[r2SCAN+rVV10] tantalum diselenide, isolated sheet, parallel-stacked bilayer, Se on top of Ta: density of states within about 0.2 eV of the Fermi level = 0.556 states/eV per atom
[TM] Ti2PSe2, isolated sheet, 2L, parallel orientation, Se eclipsing Se: density of states within about 0.2 eV of the Fermi level = 0.392 states/eV per atom